First-principles data

DFT-r2SCAN run on Sn-substituted α-Ga2O3 (R-3c, 1.56% Sn on the Ga site, 6.5×10²⁰ cm⁻³), neutral dopants in a periodic supercell, undoped r2SCAN lattice parameters (remark: the same calculation in HSE06 missed its lab check) finished: change from spin-orbit coupling in the optical effective mass (undoped host with as many electrons in rigid bands) = 0.0 %
r2SCAN+rVV10 run on bare monoclinic ZrO2(-111), surface O atom (bonded to 3 Zr, and to Ti of the adsorbate; 0.4 Å below the adsorbate-free surface's top heavy atom) beside intact adsorbed Ti(NMe2)4, coverage 0.75 per nm² finished: shortest bond length O-Zr = 2.17 Å, longest bond length O-Zr = 2.33 Å, bond length O-Ti (to the adsorbate) = 2.30 Å
DFT-PBEsol run on Zr-substituted Ruddlesden-Popper Sr5Ti4O13 (2 Zr on Ti sites per 2 f.u.), lowest arrangement found, stress-free, space group Cc, the ideal Ruddlesden-Popper cell's axes a ≤ b, single domain at 0 K and fixed strain (remark: the same calculation in r2SCAN+rVV10 missed its lab check; the cell is polar, so this may be a frozen ferroelectric's response) finished: mean static permittivity = 77.2, static permittivity along a = 98.0, static permittivity along b = 98.0, static permittivity along c = 35.7
PBEsol ΔSCF on HSE06 geometries run on commensurately strained Al0.25Ga0.75N on (0001) GaN, Ga atom (bonded to 3 N at 1.95 to 2.00 Å; 1.9 Å from the defect's centre; 4.1 Å into the GaN from the interface at the N face (000-1) of GaN) at an N vacancy (charge 0; spin moment 1 μB; 3.6 Å into the GaN from the interface at the N face (000-1) of GaN) in a stack (remark: atoms' shifts narrowly missed their lab check; one small model of the interface; the alloy is an ordered stand-in) finished: initial-state part of the Ga 2p shift (relative to the same atom without the defect) = 0.37 eV
HSE06 ΔSCF on r2SCAN geometries run on amorphous In2O3, O atom (of a hydroxyl; neighbours In at 2.22 Å (which has 6 O), In at 2.24 Å (4 O), In at 2.46 Å (6 O); H at 1.004 Å; 1.0 Å from the defect) at interstitial H (charge -1; as a hydroxyl; nearest metals In at 2.5 Å, In at 2.6 Å, In at 2.7 Å, In at 2.8 Å and In at 2.9 Å) (remark: a learned potential made the glass; it may ionize in a larger cell; metals trap two of the electrons, and in HSE06 such forms are almost never as stable as charge +1; includes a lasting rearrangement of the glass; without the cell's charged background, about 0.2 eV higher per unit of positive charge) finished: core-level O 1s binding-energy shift (relative to its element's mean in the defect-free film) = 1.42 eV
PW6B95-D3(BJ)//ωB97X-D3(BJ) run on the reactant complex of the gas-phase protolysis RhF5I + HI → RhF4I2 + HF, doublet (remark: not checked against measurements; spin-contaminated; a ground state's spin is unsure) finished: enthalpy at 298 K relative to the separated reactants = -71.1 kJ/mol
ωB97M-V/C-PCM//B3LYP-D4 run on the aqueous cleavage of the Ge-Si bond of GeH(SiH3)2-SiH3 (a cluster model of SiGe) by acid hydrolysis with H3O⁺, 3 further explicit waters, etchant at 1 mol/L, direct path with no adduct (remark: this method missed its lab check) finished: Gibbs energy of the reactant complex relative to the separated reactants (25 °C) = 46.0 kJ/mol, Gibbs energy of the transition state relative to the separated reactants (Ge-O forms, Ge-Si breaks and 2 H transfers, 25 °C) = 207.9 kJ/mol, Gibbs energy of the product complex relative to the separated reactants (25 °C) = 48.4 kJ/mol
HSE06 (partly with r2SCAN force constants) + T-matrix and Boltzmann transport run on β-Si3N4, Zn(i), uncharged defects, mean over crystal directions (remark: the same calculation in r2SCAN missed its lab check; this method makes the pure crystal's conductivity far too high; a defect's relative effect may be much too large; rough, as an atom is too loosely held to be harmonic) finished: threshold defect concentration (lowering the lattice thermal conductivity at 300 K by 10%) = 9.8e+18 cm⁻³, threshold defect concentration (lowering the lattice thermal conductivity at 300 K by 50%) = 1.5e+20 cm⁻³
RPBE ΔSCF on r2SCAN+rVV10 geometries run on clean Al(111), Cl atom (bonded to Ta, and to Al of the surface; Cl-Ta 2.50 Å, Cl-surface Al 2.32 Å; one of 2 alike) of intact adsorbed TaCl5, areal coverage of 0.91 per square nanometer (remark: not checked against measurements) finished: core-level Cl 2p3/2 binding-energy shift (relative to Cl bonded to Ta in gaseous TaCl5, a mean over 5 such atoms, after adding the adsorbate-free surface's work function) = -2.83 eV
r2SCAN+rVV10 run on one Cl atom on a free-standing h-BN sheet one atomic layer thick with a hole made by removing one six-membered ring, its 6 edge atoms each bearing a single H (remark: not checked against measurements; roughly relaxed, and needn't be a minimum or a saddle) finished: energy relative to the free atom (held at the neck of the widest channel) = 1.31 eV
ωB97M-V/SMD//B3LYP-D4 run on the aqueous oxidation of the Si-Si bond of SiH3-SiH3 (a cluster model of silicon) by HO2⁻, 2 further explicit waters, etchant at 1 mol/L, an alternative to the lowest path found, multistep oxidation (remark: this method missed its lab check) finished: Gibbs energy barrier at 25 °C (largest rise from the reactants or any minimum reached first) = 58.5 kJ/mol
rev-vdW-DF2 run on amorphous SiO2 surface model (OH coverage = 4.1 nm⁻²), band of the Si-O stretch of OH bonded to Si (mixed with the antisymmetric Si-O stretch of O bonded to two Si; the lower in wavenumber of 2 such; 2 modes per cell) at the reacting site after the step O-H* + O-SiMe2(NMe2)* → (O)2SiMe2* + HNMe2 (earlier: SiMe2(NMe2)2 binds at O-H and loses NMe2 as HNMe2), cell area 1.5 nm² (remark: such values missed their lab check in r2SCAN+rVV10; one small patch, and a learned potential made the glass; the product may have lower forms) finished: harmonic wavenumber (intensity-weighted mean) = 954 cm-1
PBEsol ΔSCF on r2SCAN+rVV10 geometries run on clean Rh(111), Cl atom (bonded to 3 Rh of the surface; one of 2 alike) of reacted GaCl3 (split into ClGa (on Rh) and 2 × Cl (on Rh)), areal coverage of 1.01 per square nanometer (remark: its lab check passed, but had no case like this; other products may be lower) finished: core-level Cl 2p3/2 binding energy (from the Fermi level, calibrated to one measured line) = 198.75 eV
PBEsol on HSE06 geometries run on HfZrO4 [Pc], Al on Hf's site next to C on O's site, polar orthorhombic phase, Hf and Zr in alternate (001) planes, charge 0, spin 1/2, on the O site with 2 Hf and 1 Zr at a mean 2.11 Å, about C1 symmetry, nucleus: O with 2 Zr at 2.03 to 2.15 Å and 1 Hf at 2.07 Å, 2.74 Å from the atom with the most spin finished: isotropic ¹⁷O hyperfine coupling a = -9.51 MHz, axial ¹⁷O hyperfine coupling b (A∥ = a + 2b) = -4.96 MHz, quadrupole coupling eQVzz/h of ¹⁷O = 1.18 MHz, net spin on the atom (in its Voronoi cell) = 0.035 electrons
r2SCAN+rVV10//rev-vdW-DF2 run on reaction W((CH3)3CN)2(N(CH3)2)2(g) + 2 NH3(g) → W(s) + 3 HN(CH3)2(g) + 3 CH3NCH2(g) (remark: this method missed its lab check, putting depositions too far uphill) finished: electronic reaction energy = 5.21 eV, reaction free energy with each gas at 1 bar (200 °C) = 2.54 eV, reaction free energy with each gas at 1 bar (300 °C) = 2.04 eV, reaction free energy with each gas at 1 bar (400 °C) = 1.54 eV
DFT-r2SCAN run on hexagonal GaN, In(Ga)–Ga(i) center, charge +1, atom: N with 3 Ga at 1.92 to 1.94 Å and 1 In at 2.11 Å, 2.1 Å from the defect finished: Bader charge of N (ground state) = -1.60 e, change in the Bader charge of N (from the perfect crystal) = 0.01 e
PBEsol on r2SCAN+rVV10 geometries run on shorted metal/ferroelectric/metal capacitor with a tetragonal PbTiO3 (001) film (space group P4mm) between a SrO-ended SrRuO3(001) bottom contact and an Au(001) top contact, film of 17 cation planes, TiO2-terminated on both sides, cubic SrRuO3 perovskite and fcc gold adopting the film's in-plane lattice, abrupt single-domain model, polarized away from the top interface (remark: not checked against measurements; the top electrode is strained by up to 5.7%; sensitive to the k-mesh; carriers spilled into the film in r2SCAN+rVV10, so barriers and fields reflect a pinned band edge, not the interface) finished: out-of-plane electric field in the film (negative if it opposes the polarization) = -3.5 MV/cm
binary-encounter-Bethe (BEB) theory on G0W0 levels//ωB97X-D3(BJ) run on gaseous Si(NSi2H6), name: (disilylamido)silicon (remark: not checked against measurements) finished: electron-impact ionization rate coefficient (Maxwellian electrons, kT = 2 eV) = 1e-15 m³/s, electron-impact ionization rate coefficient (Maxwellian electrons, kT = 3 eV) = 5.5e-15 m³/s, electron-impact ionization rate coefficient (Maxwellian electrons, kT = 5 eV) = 2.8e-14 m³/s, electron-impact ionization rate coefficient (Maxwellian electrons, kT = 10 eV) = 1.2e-13 m³/s
r2SCAN+rVV10 on r2SCAN geometries run on a-SiOₓ with x = 1.75 and one extra La atom, electron chemical potential at midgap (remark: not checked against measurements; the glass is a bond-switching model) finished: most stable charge state = 1 e
DFT-r2SCAN run on Cl diffusion along the coincidence interface of Mo(110) with bcc Ta(110), CSL-type match of 9:8 surface cells, in-plane rotation 19.5°, Ta strain 1.1% and 1.1% (remark: this method missed its lab check; an idealized interface; metastable, as the host can rebuild around the defect; the defect probably lies lower away from the interface; an atom of the conductor has entered the other material) finished: activation energy including any defect formation (along [-111]) = 3.74 eV, activation energy including any defect formation (along [1-12]) = 3.74 eV, activation energy in the easiest direction minus the bulk's = 0.67 eV, activation energy in the easiest direction minus the bulk's, plus the segregation energy = -1.17 eV
r2SCAN+rVV10 run on polar orthorhombic (Pca21) Hf0.5Zr0.5O2 with Al on 12.5% of the cation sites and compensating vacancies on 3.12% of the O sites, εxx = εyy = 0% referred to the polar phase's (001) plane, this phase's own lowest-energy orientation, one SQS realization, Hf14Zr14Al4O62 (remark: not checked against measurements; a more distorted form of the stress-free polar phase is lower; the best-oriented polar phase is strongly distorted) finished: energy relative to the polar Pca21 film = 0.0 meV per formula unit
r2SCAN ΔSCF on r2SCAN+rVV10 geometries run on bare α-Al2O3(0001), surface O atom (bonded to Al, and to W of the adsorbate; 0.5 Å above the adsorbate-free surface's top heavy atom) beside the adsorbed product of the step WF5* → WF4* + F* (earlier: WF6 dissociates at its bond to F), coverage 0.73 per nm² (remark: its lab check passed, but had no case like this; the product may have lower forms; less sure, as electrons probably drifted into a level that the hole pulls down) finished: core-level O 1s binding energy (from the vacuum level of the adsorbate-free surface, calibrated to one measured line) = 537.43 eV, core-level O 1s binding-energy shift (relative to the substrate's own line) = 2.10 eV, final-state (screening) part of the O 1s shift (relative to the substrate's own line) = -0.89 eV
DFT-r2SCAN run on polar orthorhombic (Pca21) Hf0.75Zr0.25O2 with La on 12.5% of the cation sites and compensating vacancies on 3.12% of the O sites, stress-free, one quasi-random Hf21Zr7La4O62 cell, uniform polarization reversal with the polar and spacer layers swapping roles (remark: not checked against measurements) finished: switching barrier = 88.4 meV per formula unit, energy of the reversed state relative to the start, with the dopants left in place = 80.9 meV per formula unit, spontaneous polarization (half the charge switched along c) = 38.4 μC/cm²
HSE06 on r2SCAN geometries run on amorphous mixed oxide of indium, gallium and zinc in the atomic proportions 1:1:2, O atom (bonded to 1 Ga and 2 Zn; 3.51 Å from the defect) at an O vacancy (charge 0; the missing O was bonded to 1 In, 1 Ga and 2 Zn; nearest metals Zn at 1.8 Å, In at 1.9 Å, Zn at 1.9 Å, Ga at 2.5 Å and Zn at 3.4 Å) (remark: such values missed their lab check; a learned potential made the glass) finished: quadrupole coupling C_Q of ¹⁷O = 4.50 MHz
optB88-vdW//rev-vdW-DF2 run on the reaction SiCl3I* → SiCl2I* + Cl* on Co/Si-terminated CoSi2(110) (remark: the same calculation in rev-vdW-DF2 missed its lab check; a lower path, on which other bonds change too, may exist) finished: activation barrier from the adsorbed reactant = 0.76 eV, energy of the transition state relative to the gas-phase reactant = -0.03 eV
rev-vdW-DF2 run on 4H-SiC(0001), with one OH on each top Si atom, ordered monolayer of the aminosilane C10H17NSi (O-H* + R-SiMe2(NMe2) → O-SiMe2R* + HNMe2, R = phenyl) (remark: not checked against measurements; on the hexagonally stacked one of this polytype's two terraces; a small difference, which magnifies errors; at one density or more, the reference surface relaxed to a lower form) finished: reaction energy per added molecule (on going from 2.04 to 2.44 per nm², negative if favourable) = 2.3 eV
DFT-HSE06 run on wurtzite AlN [P6_3mc], Zr(Al)–Va(Al) center, charge +1, spin 3/2, about Cs symmetry, nucleus: N with 3 Al at 1.87 to 1.89 Å, with the most spin, mean of 2 alike (remark: the ground state is unsure) finished: isotropic ¹⁴N hyperfine coupling a = 9.45 MHz, axial ¹⁴N hyperfine coupling b (A∥ = a + 2b) = 12.5 MHz, quadrupole coupling eQVzz/h of ¹⁴N = 5.59 MHz, field-gradient asymmetry η = 0.02, net spin on the atom (in its Voronoi cell) = 0.840 electrons, net s spin on the atom (in its PAW sphere) = 0.021 electrons
harmonic transition-state theory on RPBE//rev-vdW-DF2 run on CHOH(a) → HCO(a) + H(a) on the Si-terminated (110) face of Mo5Si3 finished: log10 of the forward rate constant in s⁻¹ (200 °C) = 5.7, log10 of the forward rate constant in s⁻¹ (300 °C) = 7.0, log10 of the forward rate constant in s⁻¹ (400 °C) = 7.9, log10 of the backward rate constant in s⁻¹ (300 °C, per site at unit coverages) = 0.2
harmonic transition-state theory on optB88-vdW//rev-vdW-DF2 run on dissociation of adsorbed CH3CH2I into adsorbed C2H5 and I on O-precovered Mo(110) (10.7 O atoms per nm²), surface cell area 1.12 nm² (remark: the same calculation in rev-vdW-DF2 missed its lab check on clean surfaces' barriers; the layer has a lower arrangement that the search missed; the barrier may be too high, as the path starts above the reactants' lowest state; the layer rearranges into a higher form than its reference, and a lower one may exist) finished: log10 of the forward rate constant in s⁻¹ (200 °C) = 4.0, log10 of the forward rate constant in s⁻¹ (300 °C) = 5.6, log10 of the forward rate constant in s⁻¹ (400 °C) = 6.8, log10 of the backward rate constant in s⁻¹ (300 °C, per site at unit coverages) = -5.2
HSE06//r2SCAN+rVV10 run on diamond(111), with one H on each top C atom, after adsorbing 9.1 O per nm², removal of one surface atom as C(g), 0.88 nm² surface cell (remark: not checked against measurements; an upper bound) finished: removal energy (at the easiest site found, with any ligands taken from the surface) = 12.69 eV
DFT-r2SCAN run on Mg_Hf in a stack of (010)-oriented m-HfO2 between (110)-oriented Mo electrodes, interface 1, 2.8 Å from the electrode's outermost plane, site bonded to 1 Mo and 5 O, 9.4×10¹³ /cm² (remark: one site in one model; includes another atom's leaving its site; not checked against measurements) finished: formation energy at the electrode's Fermi level (against hcp Mg and hcp Hf) = 1.25 eV
HSE06 + one-dimensional multiphonon theory run on C-type Y2O3, Fe(Y), 6-coordinate Y site, mean Y–O bond length 2.28 Å, spin-only moments 5 μB (charge 0) and 4 μB (charge -1) (remark: such values missed their lab check badly, and real capture can be far faster) finished: direct multiphonon capture cross-section at 300 K (electron capture at charge 0) = 3.8e-18 cm², direct multiphonon capture cross-section at 150 K (electron capture at charge 0) = 2.2e-18 cm², direct multiphonon capture cross-section at 450 K (electron capture at charge 0) = 8.8e-18 cm², direct multiphonon capture coefficient at 300 K (electron capture at charge 0) = 6.2e-11 cm³/s, activation energy of the capture cross-section near 300 K (electron capture at charge 0) = 0.04 eV